Calculated properties

compound & symmetry & system & functional & remark & result \\
\hline
t-LaVO4 & - & - & r²SCAN+U & - & magnetic moment 0.00 μB per atom \\
TiW3O8 & P63mc & - & r²SCAN+U & - & bulk modulus 173 GPa \\
CuAl2-type Ta2Ni (112) surface & - & no spin & r²SCAN & - & work function 4.30 eV \\
Ba2NiO4 & I4/mmm & - & r²SCAN & the magnetic order is undecided & largest atomic moment 0.70 μB; magnetisation 0.09 T; size of the spin polarisation at Fermi level 65 %; lead of parallel spins over the best other order 0.0 meV per magnetic atom \\